First-principles data

At the r2SCAN on r2SCAN+rVV10 geometries level, a C atom (in CO; bonded to O, and to 2 W of the surface) of reacted CoCp(CO)2 (split into C6H5CoO (on W) and CO (on W)) on W(110) (clean surface) (adsorbate coverage of 0.88 per nm²) (remark: other products may be lower) shows a Bader charge on C in the ground state of 0.52 e, a net Bader charge of the core-ionized carbon atom, core-hole charge included of -0.14 e and an adsorbate's uptake of Bader electrons in response to core ionisation (overstates the charge transfer) of 1.11.

According to RPBE//rev-vdW-DF2, the reaction Al(dmap)* → Al* + dmap* on Cu(111) (dmap: 1-dimethylamino-2-propoxide) (remark: the saddle has no imaginary mode on a rigid slab; DFT didn't follow the whole path) has an activation energy (Ea) relative to the adsorbed reactant state of 2.95 eV.

At the RPBE//r2SCAN+rVV10 level, the reaction OH(surface) + HF(g) → F(surface) + H2O(g) on OH/H2O-terminated GaN(0001) (3:1, one ligand on every top Ga) after OH-to-F exchange at 1.0 sites/nm² (A = 1.05 nm² per surface cell) (remark: not checked against measurements; the polar slab has an unscreened field; the starting surface has a lower form) shows a mean reaction energy between zero coverage and this coverage of -0.47 eV.

According to r2SCAN-D4/SMD//B3LYP-D4, the aqueous cleavage of the Si-O bond of SiF3-OSO2OH (a cluster model of SiO2 in sulfuric acid) by H3PO4 (3 extra explicit H2O, [etchant] = 1 M, associative pathway) (remark: this method missed its lab check; the change with temperature is unreliable) has a log₁₀(k_TST/s⁻¹) per bond (80 °C, [etchant] = 1 M) of 8.2 and a log₁₀(k_TST/s⁻¹) per bond (160 °C, [etchant] = 1 M) of 9.2.